First-principles data

MoO2Cl2* + Si* → MoO2Cl* + SiCl* on Mo(321) / harmonic transition-state theory on r2SCAN+rVV10//rev-vdW-DF2 (remark: the same calculation in rev-vdW-DF2 missed its lab check on barriers) / log10 of the forward rate constant in s⁻¹ (200 °C, per site at unit coverages): 0.8 / log10 of the forward rate constant in s⁻¹ (300 °C, per site at unit coverages): 3.0 / log10 of the forward rate constant in s⁻¹ (400 °C, per site at unit coverages): 4.5 / log10 of the backward rate constant in s⁻¹ (300 °C, per site at unit coverages): 9.7
MoF4* dissociation to MoF3* and F* on Mo/Si-terminated t-MoSi2(110) / harmonic transition-state theory on optB88-vdW//rev-vdW-DF2 (remark: the same calculation in rev-vdW-DF2 missed its lab check on barriers) / log10 of the forward rate constant in s⁻¹ (200 °C): 4.0 / log10 of the forward rate constant in s⁻¹ (300 °C): 5.5 / log10 of the forward rate constant in s⁻¹ (400 °C): 6.6 / log10 of the backward rate constant in s⁻¹ (300 °C, per site at unit coverages): 6.0
Rh(C2H4)2* → Rh(C2H4)* + C2H4* on Rh(111) / harmonic transition-state theory on r2SCAN+rVV10//rev-vdW-DF2 (remark: the same calculation in rev-vdW-DF2 missed its lab check on barriers; the slab's lower magnetic state isn't used) / log10 of the forward rate constant in s⁻¹ (200 °C): 11.2 / log10 of the forward rate constant in s⁻¹ (300 °C): 11.4 / log10 of the forward rate constant in s⁻¹ (400 °C): 11.5 / log10 of the backward rate constant in s⁻¹ (300 °C, per site at unit coverages): 10.3
the reaction TiBr3* → TiBr2* + Br* on Si/Ti-terminated C54-TiSi2(131) (axes a < b < c) / harmonic transition-state theory on RPBE//rev-vdW-DF2 / log10 of the forward rate constant in s⁻¹ (200 °C): 5.8 / log10 of the forward rate constant in s⁻¹ (300 °C): 6.9 / log10 of the forward rate constant in s⁻¹ (400 °C): 7.7 / log10 of the backward rate constant in s⁻¹ (300 °C, per site at unit coverages): 5.0
the reaction Ru(PF2)* → Ru* + PF2* on Ru(0001) / harmonic transition-state theory on RPBE//rev-vdW-DF2 (remark: the saddle has no imaginary mode on a rigid slab) / log10 of the forward rate constant in s⁻¹ (200 °C): 7.4 / log10 of the forward rate constant in s⁻¹ (300 °C): 8.3 / log10 of the forward rate constant in s⁻¹ (400 °C): 8.9 / log10 of the backward rate constant in s⁻¹ (300 °C, per site at unit coverages): 7.7
Ni(CH2CHCH2)(a) → Ni(CH2CHCH)(a) + H(a) on NiAl(110)-Al/Ni / harmonic transition-state theory on optB88-vdW//rev-vdW-DF2 (remark: the same calculation in rev-vdW-DF2 missed its lab check on barriers) / log10 of the forward rate constant in s⁻¹ (200 °C): -1.2 / log10 of the forward rate constant in s⁻¹ (300 °C): 1.1 / log10 of the forward rate constant in s⁻¹ (400 °C): 2.7 / log10 of the backward rate constant in s⁻¹ (300 °C, per site at unit coverages): 6.5
CH3CNCH3* + O* → CH3NCCH2* + OH* on Cu(111) / harmonic transition-state theory on RPBE//rev-vdW-DF2 / log10 of the forward rate constant in s⁻¹ (200 °C, per site at unit coverages): 4.1 / log10 of the forward rate constant in s⁻¹ (300 °C, per site at unit coverages): 5.4 / log10 of the forward rate constant in s⁻¹ (400 °C, per site at unit coverages): 6.3 / log10 of the backward rate constant in s⁻¹ (300 °C, per site at unit coverages): 9.9
surface decomposition of SiClF2* to SiClF* + F* on the Si termination of NiSi2(111) / harmonic transition-state theory on rev-vdW-DF2 (remark: this method missed its lab check on barriers) / log10 of the forward rate constant in s⁻¹ (200 °C): 1.9 / log10 of the forward rate constant in s⁻¹ (300 °C): 3.7 / log10 of the forward rate constant in s⁻¹ (400 °C): 5.0 / log10 of the backward rate constant in s⁻¹ (300 °C, per site at unit coverages): 5.8
reaction Ta((CH3)3CN)* → Ta(CH3C(CH2)(CH3)N)* + H* on Al-terminated Al3Ta(110) / harmonic transition-state theory on rev-vdW-DF2 (remark: this method missed its lab check on barriers; the barrier may be too low, as DFT didn't follow the whole path) / log10 of the forward rate constant in s⁻¹ (200 °C): 4.3 / log10 of the forward rate constant in s⁻¹ (300 °C): 5.7 / log10 of the forward rate constant in s⁻¹ (400 °C): 6.6 / log10 of the backward rate constant in s⁻¹ (300 °C, per site at unit coverages): 10.4
formation of Al(CH3CH(CH2)CH3)2Cl* and TiCl3* from Al(CH3CH(CH2)CH3)2* and TiCl4* on the Al termination of γ-TiAl(110) / harmonic transition-state theory on r2SCAN+rVV10//rev-vdW-DF2 (remark: the same calculation in rev-vdW-DF2 missed its lab check on barriers; the energy of spin polarization is rev-vdW-DF2's; the program warned about an electronic state; a lower minimum lies just before the saddle; the slab's lower magnetic state isn't used) / log10 of the forward rate constant in s⁻¹ (200 °C, per site at unit coverages): 7.3 / log10 of the forward rate constant in s⁻¹ (300 °C, per site at unit coverages): 8.3 / log10 of the forward rate constant in s⁻¹ (400 °C, per site at unit coverages): 8.9
IrCl(ads) → Ir(ads) + Cl(ads) on O-covered Ir(111) (9.7 O atoms/nm²), slab cell with a surface area of 1.03 nm² / harmonic transition-state theory on rev-vdW-DF2 (remark: this method missed its lab check on clean surfaces' barriers; the layer rearranges into a higher form than its reference, and a lower one may exist; the barrier may be too high, as the path starts above the reactants' lowest state; the saddle has no imaginary mode on a rigid slab; the search may have missed a lower arrangement of the layer) / log10 of the forward rate constant in s⁻¹ (200 °C): -10.7 / log10 of the forward rate constant in s⁻¹ (300 °C): -6.7 / log10 of the forward rate constant in s⁻¹ (400 °C): -3.9 / log10 of the backward rate constant in s⁻¹ (300 °C, per site at unit coverages): -1.2
CH2OH(a) → HCHO(a) + H(a) on IrAl(110)-Al/Ir / harmonic transition-state theory on rev-vdW-DF2 (remark: this method missed its lab check on barriers) / log10 of the forward rate constant in s⁻¹ (200 °C): 9.6 / log10 of the forward rate constant in s⁻¹ (300 °C): 10.1 / log10 of the forward rate constant in s⁻¹ (400 °C): 10.5 / log10 of the backward rate constant in s⁻¹ (300 °C, per site at unit coverages): 5.9
dissociation of adsorbed SiI2 into adsorbed SiI and an adsorbed I atom on Si-terminated MnP-type RhSi(011) (axes b < a < c) / harmonic transition-state theory on r2SCAN+rVV10//rev-vdW-DF2 (remark: the same calculation in rev-vdW-DF2 missed its lab check on barriers) / log10 of the forward rate constant in s⁻¹ (200 °C): 9.0 / log10 of the forward rate constant in s⁻¹ (300 °C): 9.6 / log10 of the forward rate constant in s⁻¹ (400 °C): 10.1 / log10 of the backward rate constant in s⁻¹ (300 °C, per site at unit coverages): 10.1 / log10 of the reaction probability per collision from the gas (300 °C): 0.0
SiF2CH3(ads) → CH3(ads) + SiF2(ads) on mixed-terminated (Co/Si) CoSi(100) / harmonic transition-state theory on rev-vdW-DF2 (remark: this method missed its lab check on barriers) / log10 of the forward rate constant in s⁻¹ (200 °C): 4.7 / log10 of the forward rate constant in s⁻¹ (300 °C): 6.0 / log10 of the forward rate constant in s⁻¹ (400 °C): 7.0 / log10 of the backward rate constant in s⁻¹ (300 °C, per site at unit coverages): 8.4
*CHCHCCH decomposition to *CHCHC + *CH over the Ni/Si-terminated (010) facet of NiSi (lattice constants b < a < c) / harmonic transition-state theory on optB88-vdW//rev-vdW-DF2 (remark: the same calculation in rev-vdW-DF2 missed its lab check on barriers; a much lower path may exist) / log10 of the forward rate constant in s⁻¹ (200 °C): -6.9 / log10 of the forward rate constant in s⁻¹ (300 °C): -3.4 / log10 of the forward rate constant in s⁻¹ (400 °C): -1.0 / log10 of the backward rate constant in s⁻¹ (300 °C, per site at unit coverages): -4.1
CH3N(CH2)CH3(a) → CH3N(CH2)CH2(a) + H(a) on Al3Sc(111)-Al/Sc / harmonic transition-state theory on RPBE//rev-vdW-DF2 / log10 of the forward rate constant in s⁻¹ (200 °C): -0.3 / log10 of the forward rate constant in s⁻¹ (300 °C): 2.0 / log10 of the forward rate constant in s⁻¹ (400 °C): 3.7 / log10 of the backward rate constant in s⁻¹ (300 °C, per site at unit coverages): 1.8
Mo(NH2)(PF3)* decomposition to Mo(NH)(PF3)* + H* over Mo/N-terminated β-Mo2N(001) / harmonic transition-state theory on rev-vdW-DF2 (remark: this method missed its lab check on barriers) / log10 of the forward rate constant in s⁻¹ (200 °C): 2.9 / log10 of the forward rate constant in s⁻¹ (300 °C): 4.7 / log10 of the forward rate constant in s⁻¹ (400 °C): 6.0 / log10 of the backward rate constant in s⁻¹ (300 °C, per site at unit coverages): 2.0
Langmuir–Hinshelwood step TaI* + H* → Ta* + HI* on Si-terminated TaSi2(10-12) / harmonic transition-state theory on RPBE//rev-vdW-DF2 / log10 of the forward rate constant in s⁻¹ (200 °C, per site at unit coverages): -14.3 / log10 of the forward rate constant in s⁻¹ (300 °C, per site at unit coverages): -9.5 / log10 of the forward rate constant in s⁻¹ (400 °C, per site at unit coverages): -6.1 / log10 of the backward rate constant in s⁻¹ (300 °C, per site at unit coverages): 12.4
reaction Cu(acac)2* → Cu(CH3C(O)CHC(CH2)O)(acac)* + H* on Al-terminated θ-CuAl2(001) precovered with 21.9 Cu per nm², 1.83 nm² cell, acac: acetylacetonate / harmonic transition-state theory on RPBE//rev-vdW-DF2 (remark: the surface itself rearranges; the layer rearranges into a lower form than its reference; an adsorbed state may be short-lived; it may split as it lands; counts from the reactant's rearranged layer; the top may be too high, as its layer is in a higher form than the reactant's; the layer is metastable; may be too fast, as any rise to the separated fragments isn't counted) / log10 of the forward rate constant in s⁻¹ (200 °C): -2.3 / log10 of the forward rate constant in s⁻¹ (300 °C): 0.1 / log10 of the forward rate constant in s⁻¹ (400 °C): 1.8
elementary step CO* -> C* + O* on the W(110) surface / harmonic transition-state theory on r2SCAN+rVV10//rev-vdW-DF2 (remark: the same calculation in rev-vdW-DF2 missed its lab check on barriers) / log10 of the forward rate constant in s⁻¹ (200 °C): 5.4 / log10 of the forward rate constant in s⁻¹ (300 °C): 6.7 / log10 of the forward rate constant in s⁻¹ (400 °C): 7.5 / log10 of the backward rate constant in s⁻¹ (300 °C, per site at unit coverages): -10.8 / log10 of the reaction probability per collision from the gas (300 °C): 0.0
CH3CH2CH* → CH3CH2C* + H* on the Sc/Si-terminated ScSi(010) surface (lattice constants c < a < b) / harmonic transition-state theory on optB88-vdW//rev-vdW-DF2 (remark: the same calculation in rev-vdW-DF2 missed its lab check on barriers; the program warned about an electronic state) / log10 of the forward rate constant in s⁻¹ (200 °C): 5.3 / log10 of the forward rate constant in s⁻¹ (300 °C): 6.7 / log10 of the forward rate constant in s⁻¹ (400 °C): 7.7 / log10 of the backward rate constant in s⁻¹ (300 °C, per site at unit coverages): 4.0